First-principles data

According to DFT (LDA), a neutral vacant germanium site (Va_Ge) (next to 1 Ge and 3 Si) in SiGe (P1) (supercell of 36 atoms) (remark: doubtful) has a total spin moment per cell of 0.498 μ_B and a largest atomic spin magnetic moment of 0.171 μ_B. At the PBE+D3 level, a neutral vacant zinc site (Va_Zn) (site 2 of 3) in Zn3Mg3Se5O (R3) (supercell of 24 atoms) (remark: doubtful) shows a total spin moment per cell of 0.265 μ_B and a largest atomic spin magnetic moment of 0.097 μ_B. According to DFT-PBE, N substituting for O (site 1 of 2) in KO (P-62m) (1 in 18) has a total spin moment per cell of 1 μ_B. At the DFT-PBE level, nitrogen incorporated on the oxygen sublattice (N_O) (site 6 of 8) in ZnMgO2 (Pm) (dopant: N, 6.25%) shows a total spin moment per cell of 0.998 μ_B. At the RPBE level, a neutral Ga vacancy (site 4 of 5) in Ga5Al3As8 (P3m1) (48-atom cell) (remark: doubtful) shows a total spin moment per cell of 1.012 μ_B. At the DFT-HSE06 level, a neutral vacant nitrogen site (Va_N) in Ge3N4 (I-43d) (supercell of 28 atoms) (remark: doubtful) shows a total spin moment per cell of 0.254 μ_B and a largest atomic spin magnetic moment of 0.032 μ_B. At the DFT-r2SCAN level, a neutral vacant niobium site (Va_Nb) (next to 4 C and 2 O) in Nb2OC (Imm2) (supercell of 36 atoms) (remark: doubtful: the moment doesn't fit the electron count, so bands are partly filled on this k-mesh) shows a total spin moment per cell of 0.759 μ_B and a largest atomic spin magnetic moment of 0.089 μ_B. At the DFT-PBEsol level, a neutral vacant cadmium site (Va_Cd) (site 5 of 5) in ZnCd5SSe5 (Pm) (supercell of 24 atoms) (remark: doubtful: the cell isn't fully relaxed) shows a total spin moment per cell of 0.000 μ_B and a largest atomic spin magnetic moment of 0.000 μ_B. According to B3LYP, a neutral As vacancy (site 1 of 6) in GaAl2As3 (Cm) (36-atom cell) (remark: doubtful) has a total spin moment per cell of 0.500 μ_B and a largest atomic spin magnetic moment of 0.063 μ_B. According to DFT-PBEsol, a neutral vacant chlorine site (Va_Cl) in AgCs2SbCl6 double perovskite (Fm-3m) (supercell of 30 atoms) has a total spin moment per cell of 1 μ_B and a largest atomic spin magnetic moment of 0.280 μ_B. At the DFT-PBEsol level, a neutral vacant indium site (Va_In) in GaInCu2O4 (P-3m1) (supercell of 32 atoms) shows a total spin moment per cell of 2.999 μ_B and a largest atomic spin magnetic moment of 0.223 μ_B. At the DFT-PBE level, indium incorporated on the silicon sublattice (In_Si) in a sheet of SiS2 (1/8 substitution) shows a total spin moment per cell of 1 μ_B and a largest atomic spin magnetic moment of 0.158 μ_B. At the PBE+D4 level, a neutral vacant gallium site (Va_Ga) (next to 1 Ga and 3 S) in Ga3InSe3S (P3m1) (+2% biaxial strain in the (0001) plane of the ordered structure, 32-atom supercell) (remark: doubtful) shows a total spin moment per cell of 0.000 μ_B and a largest atomic spin magnetic moment of 0.000 μ_B. At the DFT-PBE level, zinc incorporated on the aluminum sublattice (Zn_Al) (5-fold site) in Al2O3 (R3m) (1/14 substitution) (remark: doubtful: the moment doesn't fit the electron count, so bands are partly filled on this k-mesh) shows a total spin moment per cell of 0.629 μ_B and a largest atomic spin magnetic moment of 0.138 μ_B. At the PBE+D3 level, a neutral vacant phosphorus site (Va_P) in 3C-GaP (supercell of 32 atoms) (remark: doubtful) shows a total spin moment per cell of 0.000 μ_B and a largest atomic spin magnetic moment of 0.000 μ_B. At the DFT-PBE level, carbon incorporated on the nitrogen sublattice (C_N) (5-fold site) in Ca3BN3 (P4/mmm) (1/12 substitution) (remark: doubtful) shows a total spin moment per cell of 0.333 μ_B and a largest atomic spin magnetic moment of 0.057 μ_B. According to DFT-PBEsol, the neutral copper interstitial (Cu_i) in GeSi3O8 (C2) (supercell of 24 atoms) has a total spin moment per cell of 1 μ_B and a largest atomic spin magnetic moment of 0.265 μ_B. According to DFT-PBE, aluminum incorporated on the magnesium sublattice (Al_Mg) in MgKAs (P4/nmm) (1/8 substitution) (remark: doubtful) has a total spin moment per cell of 0.106 μ_B and a largest atomic spin magnetic moment of 0.012 μ_B. At the DFT-PBEsol level, a neutral vacant barium site (Va_Ba) in TiBaO3 (Pm) (supercell of 30 atoms) (remark: doubtful: the moment doesn't fit the electron count, so bands are partly filled on this k-mesh) shows a total spin moment per cell of 1.513 μ_B and a largest atomic spin magnetic moment of 0.138 μ_B. According to DFT-PBEsol, a neutral vacant gallium site (Va_Ga) in AlGaO3 (R-3) (supercell of 40 atoms) has a total spin moment per cell of 2.999 μ_B and a largest atomic spin magnetic moment of 0.380 μ_B. According to DFT-PBEsol, titanium incorporated on the indium sublattice (Ti_In) in Al3InN4 (P3m1) (1/4 substitution) (remark: doubtful: the moment doesn't fit the electron count, so bands are partly filled on this k-mesh) has a total spin moment per cell of 0.875 μ_B and a largest atomic spin magnetic moment of 0.233 μ_B. According to DFT-PBEsol, a neutral vacant titanium site (Va_Ti) in MnTiO3-II (supercell of 40 atoms) has a total spin moment per cell of 0.001 μ_B and a largest atomic spin magnetic moment of 4.155 μ_B. At the DFT-r2SCAN level, a neutral vacant silicon site (Va_Si) (site 2 of 2) in α-Si3N4 (supercell of 28 atoms) shows a total spin moment per cell of 4 μ_B and a largest atomic spin magnetic moment of 0.645 μ_B. According to DFT-PBEsol, a neutral vacant tin site (Va_Sn) in SnTiMg2O6 (R3) (supercell of 40 atoms) (remark: doubtful) has a total spin moment per cell of 4 μ_B and a largest atomic spin magnetic moment of 0.533 μ_B. According to DFT-PBEsol, a neutral vacant copper site (Va_Cu) in CrCuS2 (R3m) (supercell of 28 atoms) has a total spin moment per cell of 20 μ_B and a largest atomic spin magnetic moment of 2.773 μ_B. According to DFT-PBE, cadmium incorporated on the sodium sublattice (Cd_Na) (4-fold site) in CrNa2O4 (Cmcm) (1/12 substitution) has a total spin moment per cell of 1 μ_B and a largest atomic spin magnetic moment of 0.357 μ_B. According to DFT-r2SCAN, manganese incorporated on the cadmium sublattice (Mn_Cd) (next to 3 S and 1 Te) in Cd2STe (P3m1) ((0001) biaxial strain ε∥ = +3% (ordered-cell indexing), 1 of 18 sublattice sites) has a total spin moment per cell of 5 μ_B and a largest atomic spin magnetic moment of 4.316 μ_B. At the RPBE level, a neutral strontium self-interstitial (Sr_i) in Hf2SrBaO6 (Cmmm) (supercell of 30 atoms) (remark: doubtful) shows a total spin moment per cell of 0.221 μ_B and a largest atomic spin magnetic moment of 0.053 μ_B. According to AM05, nitrogen incorporated on the sulfur sublattice (N_S) in LaSO (Cmce) (dopant: N, 8.33%) (remark: doubtful) has a total spin moment per cell of 1 μ_B. At the DFT-PBE level, a neutral vacant aluminum site (Va_Al) (site 1 of 2) in AlGaInN3 (P3m1) (supercell of 36 atoms) (remark: doubtful: the moment doesn't fit the electron count, so bands are partly filled on this k-mesh) shows a total spin moment per cell of 2.842 μ_B and a largest atomic spin magnetic moment of 0.505 μ_B. According to r2SCAN+rVV10, Sb substituting for Ge (site 1 of 2) in SnGeC2 (P3m1) (25% Sb) (remark: doubtful) has a total spin moment per cell of 0.133 μ_B and a largest atomic spin magnetic moment of 0.022 μ_B. At the DFT (LDA) level, a neutral vacant magnesium site (Va_Mg) (site 2 of 2) in ZnCdMg4O6 (P2/m) (supercell of 24 atoms) shows a total spin moment per cell of 1.997 μ_B and a largest atomic spin magnetic moment of 0.241 μ_B.